{"compound": "ordered Mg0.5Zn0.5Cu2", "space_group": "F-43m, #216", "method": "GGA-PBEsol", "remark": "without LO-TO splitting", "highest-frequency Γ mode without LO–TO splitting [cm⁻¹]": 349}
{"compound": "RhTi2", "space_group": "I4/mmm, #139", "system": "(001)-plane biaxial strain: -2.4%", "method": "SG4", "remark": "without LO-TO splitting", "highest-frequency Γ mode without LO–TO splitting [cm⁻¹]": 352}